Computed values

Formula & Case & Theory & Remark & Result \\
\hline
a-InGaZnO4 model prepared by cooling at 270 K/ps & In atom (bonded to 4 O; to 5 O without the defect; 2.36 Å from the defect) at an O vacancy holding one H (charge -1; as H on metal; the missing O was bonded to 2 In and 2 Ga; nearest metals Ga at 2.1 Å, In at 2.4 Å, Ga at 2.4 Å, In at 2.8 Å and In at 3.2 Å) & LAK on r2SCAN geometries & such values missed their lab check, which had only other elements; a learned potential made the glass; it may ionize in a larger cell; metals trap two of the electrons, and in HSE06 such forms are almost never as stable as charge +1; includes a lasting rearrangement of the glass & indium-115 quadrupolar coupling C_Q 331 MHz \\
a-In2O3 & In atom (bonded to 5 O; 3.95 Å from the defect) at an O vacancy holding one H (charge -1; as H on metal; the missing O was bonded to 3 In; nearest metals In at 1.8 Å, In at 1.9 Å, In at 2.2 Å, In at 3.5 Å and In at 3.5 Å) & HSE06 on r2SCAN geometries & such values missed their lab check, which had only other elements; a learned potential made the glass; it may ionize in a larger cell; metals trap two of the electrons, and in HSE06 such forms are almost never as stable as charge +1 & indium-115 quadrupolar coupling C_Q 237 MHz \\
a-In–Ga–Zn–O with cation ratio In:Ga:Zn = 2:1:1 & In atom (neighbours O at 2.14, 2.14, 2.24, 2.27, 2.32 and 2.56 Å; nearest metal Ga at 3.10 Å; 1.98 Å from the defect) at an O vacancy (charge +2; the missing O was bonded to 1 In and 2 Ga; nearest metals In at 2.0 Å, Ga at 2.6 Å, Ga at 2.7 Å, Zn at 3.1 Å and Zn at 3.3 Å) & r2SCAN & such values missed their lab check, which had only other elements; a learned potential made the glass & indium-115 quadrupolar coupling C_Q 242 MHz; EFG asymmetry parameter η 0.69 \\
amorphous In-Ga-Zn oxide (In:Ga:Zn = 4:1:1) & In atom (bonded to 5 O; to 6 O without the defect; 2.54 Å from the defect) at an O vacancy (charge +2; the missing O was bonded to 4 In; nearest metals In at 2.3 Å, In at 2.3 Å, In at 2.5 Å, In at 2.6 Å and Ga at 3.7 Å) & HSE06 on r2SCAN geometries & such values missed their lab check, which had only other elements; a learned potential made the glass & indium-115 quadrupolar coupling C_Q 113 MHz \\
a-In–Ga–Zn–O with cation ratio In:Ga:Zn = 5:1:6 & In atom (bonded to 5 O at 2.12 to 2.18 Å), defect-free quenched configuration #3 & LAK on r2SCAN geometries & such values missed their lab check, which had only other elements; a learned potential made the glass & indium-115 quadrupolar coupling C_Q -161 MHz \\
amorphous InGaO_x (In/Ga = 2/1) & In atom (bonded to 5 O; 3.10 Å from the defect) at interstitial H (charge +1; as a hydroxyl; nearest metals Ga at 2.5 Å, Ga at 2.6 Å, In at 2.7 Å, In at 2.8 Å and In at 2.9 Å) & HSE06 on r2SCAN geometries & such values missed their lab check, which had only other elements; a learned potential made the glass & indium-115 quadrupolar coupling C_Q -311 MHz \\
a-In–Ga–Zn–O with cation ratio In:Ga:Zn = 4:2:3 & In atom (bonded to 5 O; to 6 O without the defect; 2.16 Å from the defect) at an O vacancy holding one H (charge -1; as H on metal; the missing O was bonded to 3 In and 1 Zn; nearest metals In at 1.9 Å, In at 2.2 Å, In at 2.2 Å, In at 2.4 Å and Zn at 2.9 Å) & LAK on r2SCAN geometries & such values missed their lab check, which had only other elements; a learned potential made the glass; it may ionize in a larger cell; metals trap two of the electrons, and in HSE06 such forms are almost never as stable as charge +1 & indium-115 quadrupolar coupling C_Q -341 MHz \\
a-In–Ga–Zn–O with cation ratio In:Ga:Zn = 2:1:2 & In atom (with a share of the trapped electrons; neighbours O at 2.11, 2.12, 2.14 and 2.31 Å; nearest metal Ga at 2.75 Å; 1.92 Å from the defect) at an O vacancy (charge 0; the missing O was bonded to 3 In and 1 Ga; nearest metals Ga at 1.6 Å, In at 1.9 Å, In at 2.4 Å, In at 2.4 Å and Ga at 3.5 Å) & LAK on r2SCAN geometries & such values missed their lab check, which had only other elements; a learned potential made the glass & indium-115 quadrupolar coupling C_Q -159 MHz; EFG asymmetry parameter η 0.71 \\